{"formula": "Au4Hg2Tl", "sg": "R-3m", "xc": "r2SCAN", "E_f [eV/atom]": 0.0}
{"formula": "PdSbI", "sg": "P213", "xc": "r2SCAN", "E_f [eV/atom]": -0.1}
{"formula": "cubic perovskite CsCaBr3", "xc": "r2SCAN+D3", "E_f [eV/atom]": -2.3}
{"formula": "ordered Mg0.5Cd0.5O", "sg": "R-3m", "xc": "r2SCAN", "E_f [eV/atom]": -2.1}
{"formula": "NaN3", "sg": "P-6m2", "xc": "r2SCAN", "E_f [eV/atom]": -0.1, "measured": "NaN3 (R-3m): formation enthalpy = 21.7 kJ/mol (298.15 K)"}
{"formula": "Tc2C", "sg": "P-3m1", "xc": "r2SCAN+rVV10", "E_f [eV/atom]": 0.2}
{"formula": "ordered Na2W0.5Mo1.5O7", "sg": "P21", "xc": "r2SCAN", "E_f [eV/atom]": -2.2}
{"formula": "BaPtPH", "sg": "P213", "xc": "r2SCAN", "E_f [eV/atom]": -0.9}
{"formula": "MgB2O4", "sg": "I-4", "xc": "r2SCAN", "E_f [eV/atom]": -2.7}
{"formula": "ZnGeCl4", "sg": "P21/c", "xc": "r2SCAN+D4", "E_f [eV/atom]": -1.1}
{"formula": "Ba2MgCl6", "sg": "Fm-3m", "xc": "r2SCAN", "E_f [eV/atom]": -2.6}
{"formula": "IrCuBe2", "sg": "Fm-3m", "xc": "r2SCAN", "E_f [eV/atom]": -0.4}
{"formula": "Be", "sg": "Im-3m", "xc": "r2SCAN", "E_f [eV/atom]": 0.1}
{"formula": "KSn2Br5", "sg": "I4/mcm", "xc": "r2SCAN", "E_f [eV/atom]": -1.1}
{"formula": "Mn2As", "sg": "P4/nmm", "xc": "r2SCAN+rVV10", "E_f [eV/atom]": -0.4}
{"formula": "PbNiF8", "sg": "R-3", "xc": "r2SCAN+rVV10", "E_f [eV/atom]": -1.8}